According to r²SCAN+rVV10, a surface O atom (bonded to Ti, and to Zr of the adsorbate; level with the adsorbate-free surface's top heavy atom) beside reacted Zr(NMe2)4 (turned into C8H26N4Zr (with H2 from the slab, on O)) on TiO₂(001) (anatase, hydroxylated, terminal OH at 4.7 nm⁻²) (coverage 0.78 per nm²) (remark: the real surface's full reconstruction is left out; other products may be lower) has an oxygen–titanium bond length of 1.75 Å and a distance from surface O to the bonded Zr atom of the adsorbate of 2.05 Å.